First-principles data

1. monoclinic Pb$_4$S$_3$Se (010) in P2$_1$/m, monoclinic, 8.4 Å thick: hybrid DFT (HSE06) γ$_{surf}$ 0.22 J/m²
2. orthorhombic Mo$_2$WPt$_6$Cu$_2$Ni in Amm2, orthorhombic: DFT (PBEsol) electronic DOS in a window of about ±0.4 eV centered on the Fermi energy 0.815 states/eV per atom, formation energy referenced to the Cmmm phases of Mo$_2$WPt$_6$Cu$_3$ and Mo$_2$WPt$_6$Ni$_3$ 7.747 meV/atom
3. trigonal Y$_9$In$_3$N$_2$ in P$\bar{3}$m1, trigonal, Sn-for-In substitution (site 2 of 2), 1 out of 6: hybrid DFT (HSE06) substitution energy -0.27 eV
4. orthorhombic Pd$_5$NiGeSi$_2$ in Amm2, orthorhombic: HSE03 computed bandgap 0.00 eV